Calculated properties

Task: estimate the r2SCAN result for a Mo-for-Hf substitution in monoclinic hafnia (N↑ − N↓ equivalent to 1 μB at q = +1 and 2 μB at q = 0) (remark: the host also self-traps holes; from an extrapolated curve; such barriers missed their lab check, and real ones can be far lower).
Answer: classical capture barrier from the configuration-coordinate curves (hole capture at charge 0) 0.43 eV